First-principles data

According to SCAN+rVV10, Ni2In-type CaH$_2$ (P6$_3$/mmc, hexagonal) (started as Cmcm) has an energy relative to the Pnma phase of 57.58 meV atom⁻¹. At the AM05 level, Ca$_2$AuCu (Fm$\bar{3}$m, cubic) shows an electronic density of states near the Fermi level (within about 0.2 eV) of 0.721 states/eV per atom, an average band velocity magnitude at E$_F$ of 6.108 10⁵ m/s, an isotropic shear modulus μ (Hill approximation) of 21.85 GPa, a VRH Young's modulus of 56.81 GPa, an elastic constant C$_{11}$ of 69.92 GPa and an elastic constant C$_{12}$ of 36.08 GPa. According to PET-OMat-S (machine-learned potential), LaSc$_2$Mg$_3$ (P4/mmm, tetragonal) (remark: doubtful: it relaxed to a cell whose proportions differ from the given one's by over 8%) has an elastic constant C$_{44}$ of 39.36 GPa, a ν$_{VRH}$ of 0.315, a longitudinal sound velocity v$_l$ (polycrystalline) of 4.444 km s⁻¹, a polycrystalline transverse sound velocity of 2.309 km s⁻¹ and a Debye temperature derived from elastic moduli of 260.4 K. According to HSE06, Ir3Zn (I4/mmm) has a lowest optical phonon frequency at Γ (imaginary shown as negative) of 141.8 cm-1. At the PBEsol level, FrAuSe (Cmcm, orthorhombic) shows an ε$_s$ of 8.9. At the HSE06+D3(BJ) level, ZrTiSe$_4$ (P2/m, monoclinic) (+3% biaxial strain in the (100) plane) (remark: doubtful) shows a calculated direct band gap of 0.344 eV. At the PET-OMat-S (machine-learned potential) level, BaCo2Sb2 (I4/mmm) (on the lattice of BaRh2Sb2) (remark: without LO-TO splitting) shows a highest Γ-point phonon frequency of 219 cm-1. At the PBEsol level, YGe$_2$ (I4/mmm, tetragonal) shows a mass per unit volume of 5.834 g/cm3, an average nearest-neighbor distance ⟨d$_{NN}$⟩ of 2.524 Å, a lattice parameter a of 4.068 Å, a unit-cell edge length c of 8.056 Å and a d$_{avg}$ (Ge site to first-shell neighbours) of 2.363 Å. At the r²SCAN-L level, CsTiO$_6$Cl (P312, trigonal) (-2.4% biaxial strain in the (0001) plane) shows an E$_{strain}$ of 14.16 meV atom⁻¹ and a mean in-plane stress σ$_∥$ (positive = tensile) of -5.857 GPa. According to r²SCAN+rVV10, MoMnIrNi (Pmmm) (remark: doubtful) has an E$_{form}$ of -0.18 eV/atom. According to LAK, TiW (Imma, orthorhombic) has a V/N of 16.8 Å³ per atom. According to r2SCAN, Si$_3$C$_2$ (Cm, monoclinic) (+0.8% biaxial strain in the (001) plane) has a longest center-to-vertex distance in the Si coordination polyhedron of 2.355 Å and a lattice strain perpendicular to the (001) planes of -0.572 %.